hybrid DFT (HSE06) predicts that a Si dangling bond (backed by three Si, a model of the Pb1 centre) with added Cl near the interface of Si(001)/Si4O5N2 system (1.1 Å from interface 2 on the Si side) (remark: one site in one model; the site was built around H, so may be tight; a lower structure may be missing; not checked against measurements) has a binding energy of Cl relative to a free Cl atom (positive if bound), charge state 0 before and after binding of 2.57 eV, an E_bind (isolated Cl atom reference, E_F = E_VBM(Si), > 0 if bound) of 2.44 eV, an E_bind (isolated Cl atom reference, E_F = E_V + E_g/2 of Si, > 0 if bound) of 2.57 eV and a binding energy relative to an isolated Cl atom with the Fermi level at the Si conduction band minimum (positive = bound) of 2.57 eV.

hybrid DFT (HSE06) predicts that a Si dangling bond (backed by three Si) with added Cl near the interface of nitrided SiO2 on Si(001) (1.4 Å from interface 1 on the Si side) (remark: one site in one model; the site was built around H, so may be tight; a lower structure may be missing; not checked against measurements) has a binding energy of Cl relative to a free Cl atom (positive if bound), charge state 0 before and after binding of 3.78 eV, an E_bind (isolated Cl atom reference, E_F = E_VBM(Si), > 0 if bound) of 3.78 eV, an E_bind (isolated Cl atom reference, E_F = E_V + E_g/2 of Si, > 0 if bound) of 3.78 eV and a binding energy relative to an isolated Cl atom with the Fermi level at the Si conduction band minimum (positive = bound) of 3.47 eV.

HISS predicts that V_O + Cl near the interface of a-SiO2 on a-InGaZnO4 (at a depth of 3.3 Å in amorphous InGaZnO4 from interface 1) (remark: one site in one model; includes a wider rearrangement of the stack; not checked against measurements) has a binding energy of Cl relative to a free Cl atom (positive if bound), charge state +1 before and after binding of 2.88 eV and an E_bind of Cl (isolated-atom reference, positive = stable against loss of the atom), E_F at the amorphous InGaZnO4 CBM of 2.49 eV.

HISS gives an O vacancy with added Cl near the interface of amorphous HfO2 on amorphous In3GaZn2O8 (0.5 Å into the amorphous In3GaZn2O8 from interface 1) (remark: one site in one model; not checked against measurements) a binding energy of Cl relative to a free Cl atom (positive if bound), charge state +1 before and after binding of 3.91 eV and an E_bind of Cl (isolated-atom reference, positive = stable against loss of the atom), E_F at the amorphous In3GaZn2O8 CBM of 2.40 eV.

hybrid DFT (HSE06) predicts that V_O + Cl near the interface of a-Al2O3 on a-InGaZnO4 (at a depth of 0.4 Å in amorphous Al2O3 from interface 2) (remark: one site in one model; includes a wider rearrangement of the stack; an unsure charge correction; a lower structure may be missing; not checked against measurements) has a binding energy of Cl relative to a free Cl atom (positive if bound), Fermi level at the VBM of amorphous InGaZnO4 of -1.12 eV, an E_b(Cl) at E_F = midgap of a-InGaZnO4 (vs. free Cl atom, E_b > 0 means bound) of 0.19 eV and an E_bind of Cl (isolated-atom reference, positive = stable against loss of the atom), E_F at the amorphous InGaZnO4 CBM of 1.51 eV.

hybrid DFT (HSE06) gives V_O + Cl near the interface of a-HfO2 on a-In2O3 (at a depth of 2.4 Å in amorphous In2O3 from interface 1) (remark: one site in one model; a lower structure may be missing; includes a wider rearrangement of the stack; not checked against measurements) a binding energy of Cl relative to a free Cl atom (positive if bound), charge state +2 before and after binding of -0.27 eV, a binding energy of Cl relative to a free Cl atom (positive if bound), Fermi level at the VBM of amorphous In2O3 of 1.31 eV and an E_b(Cl) at E_F = midgap of a-In2O3 (vs. free Cl atom, E_b > 0 means bound) of 0.29 eV.

hybrid DFT (HSE06) predicts that an As dangling bond (backed by two Ga) with added Cl near the interface of Al2O3 on As-terminated GaAs(001) (0.7 Å into the GaAs from interface 1, the upper As-terminated (001) face of GaAs against Al2O3) (remark: one site in one model; the site was built around H, so may be tight; a lower structure may be missing; the passivant doesn't stay bonded at the defect; the defect moves or rebonds away from this site; not checked against measurements) has a binding energy of Cl relative to a free Cl atom (positive if bound), charge state 0 before and after binding of 3.84 eV, a binding energy with respect to free atomic chlorine (positive if favorable) for a Fermi level at the GaAs valence band edge of 2.78 eV, an E_b vs. free Cl atom (E_F = E_v + E_g/2 in GaAs, > 0 if bound) of 3.41 eV and a Cl binding energy E_b (free-atom reference, positive if bound, E_F at the GaAs CBM) of 3.26 eV.

hybrid DFT (HSE06) gives an As dangling bond (backed by one Al, one Ga and one In) with added Cl near the interface of Al2O3 on As-terminated In0.5Ga0.5As(001) (0.8 Å from interface 2 on the In0.5Ga0.5As side, bottom As-terminated In0.5Ga0.5As(001) surface in contact with Al2O3) (remark: one site in one model; the site was built around H, so may be tight; a lower structure may be missing; the passivant doesn't stay bonded at the defect; includes a wider rearrangement of the stack; the defect moves or rebonds away from this site; not checked against measurements) a Cl binding energy E_b (free-atom reference, positive if bound, E_F at the In0.5Ga0.5As CBM) of 3.07 eV.

DFT (r2SCAN) gives the Cl-terminated Si dangling bond (Si2O≡Si-Cl) near the Al2O3/Si(001) interface (0.6 Å inside the Si from interface 2, where its bottom (001) surface meets Al2O3) (remark: one site in one model; the site was built around H, so may be tight; a lower structure may be missing; not checked against measurements) a binding energy of Cl relative to a free Cl atom (positive if bound), charge state 0 before and after binding of 4.25 eV, an E_bind (isolated Cl atom reference, E_F = E_VBM(Si), > 0 if bound) of 4.25 eV, an E_bind (isolated Cl atom reference, E_F = E_V + E_g/2 of Si, > 0 if bound) of 4.15 eV and a binding energy relative to an isolated Cl atom with the Fermi level at the Si conduction band minimum (positive = bound) of 3.77 eV.